First-principles data

Cu-Ag compound CuAg [Pmmn, #59] / EAM (force field) / G_Hill 28.29 GPa / Young's modulus E in the Hill approximation 78.21 GPa / Voigt-Reuss-Hill Poisson ratio ν_VRH 0.382 / longitudinal sound speed in the polycrystalline material 3.946 km/s / transverse acoustic velocity v_T in polycrystalline form 1.723 km/s / θ_D from the mean sound velocity 235.2 K